Calculated properties

Ga6K in #221
functional: DFT-r2SCAN
remark: doubtful
average DOS within approximately ±0.2 eV of the Fermi level: 0.348 states/eV per atom

Ni4VHf3 in #123
functional: DFT (LDA)
remark: doubtful; without LO-TO splitting
highest Γ-point phonon frequency: 225 cm^-1

Sn3Hf2S4Se6 in #156, (0001) plane strained biaxially by -0.75%
functional: TASK
conduction-band effective mass: 0.50 m0

SnAl2Co2 in #164
functional: DFT-r2SCAN
density: 6.567 g/cm^3
average nearest-neighbor distance ⟨d_NN⟩: 2.417 Å
cell parameter a: 4.164 Å
lattice parameter c: 4.893 Å
avg. NN distance at the Sn site (6 neighbors): 2.512 Å

Sr2SOCl2 in #5
functional: HSE12s
calculated energy gap: 3.68 eV

Zn6MgS6Se in #160, 1.5 GPa
functional: DFT-HSE06
ΔV/V_0: -1.985 %

ZnNi2Co in #123
functional: DFT-PBEsol
remark: doubtful
magnetocrystalline anisotropy energy (positive for an easy axis): -0.017 meV atom⁻¹
magnetocrystalline anisotropy energy density (positive for an easy axis): -0.244 MJ/m³

Pt12MnTi3 in #229
functional: DFT-r2SCAN
V/N: 15.0 Å^3/atom

SnKRbCl6 in #82
functional: DFT-HSE06
remark: doubtful
hole effective mass (harmonic mean over directions): 2.052 m0

InNiMg5 in #123, (001) plane strained biaxially by -0.75%
functional: N12
remark: doubtful
strain energy: 0.434 meV atom⁻¹

MnFe3Co3 in Fmm2
functional: MACE-MPA-0 (machine-learned potential)
E_f: 0.03 eV/atom

In2Rh in #225
functional: PBEsol+DMFT
highest long-lived on-site d-electron moment in the paramagnetic (PM) phase: 0.032 μ_B
largest instantaneous d-shell magnetic moment: 1.109 μ_B
mass enhancement m*/m: 1.057

BaCaTi2O6 in Pmm2, -2.4% biaxial strain in the (100) plane
functional: rigid-ion Morse (force field)
remark: doubtful
strain energy: 11.86 meV atom⁻¹
mean biaxial stress (tension positive): -6.787 GPa

Ga6P2AsSb3 in #156, (0001) plane strained biaxially by +2%
functional: DFT-r2SCAN
out-of-plane strain normal to (0001): -0.850 %

In2CN2O2 in P63/mmc
functional: DFT-PBEsol
remark: without LO-TO splitting
highest Γ-point phonon frequency: 2209 cm^-1

alpha-silver antimony sulfide in #15, (100) plane strained biaxially by +1.2%
functional: PET-OMat-S (machine-learned potential)
strain energy: 0.594 meV atom⁻¹
mean biaxial stress (tension positive): 0.321 GPa